DFT results

RPBE gives an interfacial Si dangling bond with two Si and one Ge neighbours at HfO₂/SiO₂ on Si₀.₇₅Ge₀.₂₅(001) coherently strained to Si (0.4 Å into the Si0.75Ge0.25 from interface 1, the upper (001) face of Si0.75Ge0.25 against SiO2, total charge 0, reaction: Si-H + H2O → Si-OH + H2) (remark: one path at one site in one model; more than one step, with one saddle converged; not checked against measurements) a forward activation energy of 2.71 eV. HSE06-D3(BJ)//r2SCAN+rVV10 predicts that the reaction PH3(g) + Cl* → PH2* + HCl(g) (exchange with a surface group; the molecule's H atom bonds to the surface group's Cl atom, and the rest of the molecule stays on the surface) at a surface In atom at the trench's edge on otherwise adsorbate-free β2(2×4) InAs(001) (a neighbouring As bears H, 2.96 nm² cell) (remark: not checked against measurements; the saddle may be that of another motion) has an energy barrier measured from the adsorbed state of 1.33 eV, a relative energy of the transition state (zero = separated reactants) of 0.36 eV, a ΔE‡_rev (adsorbed products) of -0.01 eV and an energetic span of the reaction path, desorption included (largest rise from any state to a later one) of 1.98 eV. r2SCAN+rVV10 predicts that the reaction O-H* + O-Ti(OH)3* → (O)2Ti(OH)2* + H2O (condensation; following O-H* + TiCl4 → O-TiCl3* + HCl and then O-TiCl3* + H2O → O-TiCl2(OH)* + HCl and then O-TiCl2(OH)* + H2O → O-TiCl(OH)2* + HCl and then O-TiCl(OH)2* + H2O → O-Ti(OH)3* + HCl; the grafted Ti is bonded to two O of the surface) on hydroxylated TiO₂ (anatase) (001), 4.7 terminal OH/nm^2 (1.28 nm² cell) has a zero-point vibrational energy correction to the barrier height of -0.07 eV and a ZPE contribution to the reaction energy, taken to the separated products of -0.07 eV. a collision-limit estimate on PBE0-D3(BJ) predicts that the gas-phase reaction [ZnH(OMe)]2 → 2 ZnH(OMe) (remark: not checked against measurements) has a log10 k_∞ (s⁻¹), upper bound, 200 °C of 0.5, a log10 k_∞ (s⁻¹), upper bound, 300 °C of 3.6 and a log10 k_∞ (s⁻¹), upper bound, 400 °C of 5.8. PBEsol on HSE06 geometries gives the (Al(Zr) + Hf(Zr)) complex in monoclinic ZrO₂ (#14) (charge 0, spin 1/2, about C1 symmetry, nucleus: Zr with 7 O at 2.03 to 2.33 Å, 2.33 Å from the atom with the most spin) (remark: a lower, rearranged state exists) a quadrupole interaction constant eQV_zz/h for zirconium-91 of -28.6 MHz and a N↑ − N↓ in the atom's Voronoi cell of -0.010 electrons. r2SCAN on HSE06 geometries predicts that the (Lu(Hf) + W(Hf)) complex in monoclinic HfO₂ (#14) (charge -1, spin 1, about C1 symmetry, nucleus: Hf with 7 O at 2.00 to 2.28 Å, 3.39 Å from the atom with the most spin) (remark: hardly checked against measurements for such a metal; the isotropic part lacks core polarization) has a ¹⁷⁷Hf Fermi contact hyperfine interaction of 3.40 MHz and a dipolar ¹⁷⁷Hf hyperfine coupling constant T (A∥ = a_iso + 2T) of 0.38 MHz. r²SCAN predicts that an O atom (neighbours Zn at 1.88 Å (which has 4 O), In at 2.05 Å (5 O), In at 2.09 Å (6 O); 3.1 Å from the defect) at interstitial H (charge -1; as H on metal; nearest metals In at 1.8 Å, In at 2.0 Å, Zn at 2.5 Å, Zn at 2.7 Å and In at 2.9 Å) in non-crystalline In–Ga–Zn oxide with [In]:[Ga]:[Zn] = 5:1:3 (remark: such values missed their lab check; a learned potential made the glass; usually not the lowest form at this charge) has a ¹⁷O NMR quadrupolar coupling parameter C_Q of 4.22 MHz and a quadrupolar asymmetry parameter η_Q of 0.50. ωB97M-V/C-PCM//B3LYP-D4 with no outer waters predicts that the solution-phase reaction [WO₃(OH)]⁻ + C₉H₇NO ⇌ [WO₂(C₉H₆NO)(OH)₂]⁻ in water (ligand, in any protonation state: 8-hydroxyquinolinate) (remark: not checked against measurements, and ωB97M-V/SMD's mean absolute error on binding constants is 9.3 log units) has a log K at 25 °C of 6.0. r2SCAN on HSE06 geometries predicts that the point defect Mn(Mg) in rock-salt MgO (charge +1, spin 2, about D4h symmetry, nucleus: Mn with 6 O at 1.98 to 2.17 Å, part of the defect and with the most spin) (remark: transition-metal guests' couplings missed their lab check; the orbital term is left out, and may be large) has an isotropic part of the manganese-55 hyperfine interaction of -103 MHz and an axial hyperfine constant b(⁵⁵Mn) (A∥ = A_iso + 2b) of 30.3 MHz. HSE06 ΔSCF on r2SCAN geometries gives an O atom (neighbours Ga at 1.83 Å (which has 4 O), Ga at 1.90 Å (4 O), Zn at 2.00 Å (4 O); 2.4 Å from the defect) at an O vacancy (charge +2; the missing O was bonded to 2 Ga and 1 Zn; nearest metals Ga at 2.3 Å, Zn at 2.4 Å, Ga at 2.6 Å, Ga at 3.5 Å and Ga at 3.6 Å) in non-crystalline In–Ga–Zn oxide with [In]:[Ga]:[Zn] = 1:4:1 (remark: not checked against measurements; a learned potential made the glass; without the cell's charged background, about 0.2 eV higher per unit of positive charge) an oxygen 1s core-level binding energy minus its mean value in the film without defects of 0.67 eV. optB88-vdW//rev-vdW-DF2 predicts that H adatom on the Ir(211) surface with an initial H areal density of 9.1 nm⁻² (1.09 nm² cell) (remark: the same calculation in rev-vdW-DF2 missed its lab check on clean surfaces) has a ΔE_f (vs. H₂(g)) of -0.37 eV and a coverage-induced change in adsorption energy from the clean surface (positive if weaker) of 0.34 eV. RPBE//r2SCAN+rVV10 gives the reaction Ta-O-H* + AlMe3 → Ta-O-AlMe2* + CH4 (next cycle's ligand exchange; following O-H* + TaCl5 → O-TaCl4* + HCl and then O-TaCl4* + H2O → O-TaCl3(OH)* + HCl and then O-TaCl3(OH)* + H2O → O-TaCl2(OH)2* + HCl and then O-TaCl2(OH)2* + H2O → O-TaCl(OH)3* + HCl and then O-TaCl(OH)3* + H2O → O-Ta(OH)4* + HCl; the grafted Ta is bonded to one O and one OH of the surface) on α-cristobalite SiO2(101) with 4.9 single silanols per nm² (1.63 nm² cell) (remark: r2SCAN+rVV10 missed its lab check on barriers) a reaction barrier with respect to the adsorbed initial state of 0.70 eV, a transition state energy E_TS referenced to the non-interacting reactants of 0.21 eV and a ΔE‡_rev (adsorbed products → TS) of 1.87 eV. GGA-PBEsol gives the Σ = 5 (310) symmetric tilt boundary about [001] in fcc copper decorated with substitutional gold (one Au atom per 0.20 nm² of boundary, pulled along its normal at 0 K with the lateral lattice held, 40-site bicrystal 3.6 Å across at its narrowest with boundaries 12 Å apart, strain counted from the clean bicrystal's length, tension positive) an axial stress at an applied strain of 0% of -1.1 GPa, an axial stress at an applied strain of 3% of 4.5 GPa, an axial stress at an applied strain of 6% of 9.0 GPa, an axial stress at an applied strain of 9% of 12.6 GPa, an axial stress at an applied strain of 12% of 15.6 GPa and an axial stress at an applied strain of 15% of 16.9 GPa. r2SCAN on HSE06 geometries predicts that Li on Zn's site next to Mg on Zn's site in InGaZnO4 (P2/m) (Ga and Zn ordered in rows, charge +1, spin 1, about Cs symmetry, nucleus: O with 1 Ga at 1.92 Å, 1 Li at 1.99 Å and 1 Zn at 2.04 Å, with the most spin, mean of 2 alike) has a ¹⁷O quadrupolar coupling constant C_Q of -11.6 MHz and a N↑ − N↓ in the atom's Voronoi cell of 0.742 electrons. rev-vdW-DF2 gives CH₂CN adsorbed on the Si-terminated NiSi₂(111) surface precovered with 15.6 Si atoms/nm² (1.15 nm² cell) (remark: the surface itself rearranges; the layer rearranges into a lower form than its reference) a net Bader charge of the adsorbate of -0.69 e, a work-function difference between the surface with and without the adsorbate of -0.11 eV and a highest unscaled harmonic adsorbate frequency ω_max of 2998 1/cm. PBEsol on rescaled r2SCAN geometries predicts that a suspended (110)-oriented film, 0.42 nm in thickness, of cubic osmium silicide OsSi (#221) (2 atomic layers, 300 K, current along [1-10]) (remark: not checked against measurements) has a conductance per unit width in the ballistic limit of 6.89 G₀/nm, a ballistic conductance normalised to cross-sectional area of 1.29 ×10¹⁵ S/m², a Sharvin conductance per unit area relative to the bulk value of 2.73 and a relative conductivity σ/σ_bulk (constant-τ approximation, same τ for both) of 1.25.